{"formula": "tungsten digermanide", "sg": "I4/mmm, No. 139", "case": "Re_W defect, on 1 of 9 sublattice sites", "xc": "DFT-PBEsol", "substitution energy [eV]": 0.22}
{"formula": "PtAg2Cu3", "sg": "Pmmm", "case": "Li substituting for Ag, 1 in 12", "xc": "DFT-PBEsol", "substitution energy [eV]": -0.82}
{"formula": "Sc6CrTe2", "sg": "P-62m, No. 189", "case": "I_Te defect, on 1 of 6 sublattice sites", "xc": "hybrid DFT (HSE06)", "substitution energy [eV]": 1.67}
{"formula": "In3SbTe6", "sg": "P21/m, No. 11", "case": "Se_Te defect (site 1 of 6), on 1 of 24 sublattice sites", "xc": "rev-vdW-DF2", "remark": "doubtful: it includes the strain energy of another functional's geometry", "substitution energy [eV]": -0.33}
{"formula": "PbTi3O7", "sg": "P21/m, No. 11", "case": "Sb_Ti defect (site 3 of 3), on 1 of 12 sublattice sites", "xc": "DFT (LDA)", "remark": "doubtful: it includes the strain energy of another functional's geometry", "substitution energy [eV]": 7.61}
{"formula": "CsTe", "sg": "Pbam", "case": "P substituting for Te, 1 in 16", "xc": "hybrid DFT (HSE06)", "substitution energy [eV]": 1.98}
{"formula": "silver thioarsenate", "sg": "Pmn21, No. 31", "case": "Na_Ag defect (site 2 of 2), on 1 of 12 sublattice sites", "xc": "DFT (r2SCAN)", "substitution energy [eV]": -1.85}
{"formula": "InAlS2", "sg": "Ima2, No. 46", "case": "Ge_Al defect, on 1 of 8 sublattice sites", "xc": "DFT (LDA)", "remark": "doubtful: it includes the strain energy of another functional's geometry", "substitution energy [eV]": 3.01}